First-principles data

Compound & System & Method & Remark & Vacuum level step across the film (positive-polarization side minus negative-polarization side) [eV] \\
\hline
a free-standing (101) film of 8 cation layers cut from polar orthorhombic (Pca21) Hf0.5Zr0.5O2 & polar axis c, Hf and Zr in alternate planes, with 3 × (O replaced by NH) on each face per 37 Å² cell & PBEsol on r2SCAN+rVV10 geometries & not checked against measurements; it may have no barrier to the lower form; sensitive to the arrangement of H; only metastable & -1.67 \\
a free-standing (111) film of 5 cation layers cut from rhombohedral (R3) HfO2 & indexed on a 5.1 × 5.1 × 5.1 Å cell, with 2 H2O taken up on each face per 44 Å² cell, faces named by its polarization as cut & LDA on r2SCAN+rVV10 geometries & not checked against measurements; the film left that phase as it relaxed, and what it became depends on the search; sensitive to the arrangement of H & 0.00 \\
a free-standing (101) film of 12 cation layers cut from polar orthorhombic (Pca21) ZrO2 & polar axis c, with 1 × (OH⁻ added on the positive face and H⁺ added on the negative face) per 37 Å² cell & r2SCAN+rVV10 & not checked against measurements; sensitive to the arrangement of H & 0.21 \\
a free-standing (0001) film of 7 cation layers cut from wurtzite (P63mc) AlN & 2×2 cell, with 3 × (OH⁻ added on the positive face and H⁺ added on the negative face) per 33 Å² cell & LDA on r2SCAN+rVV10 geometries & not checked against measurements; sensitive to the arrangement of H & 1.81 \\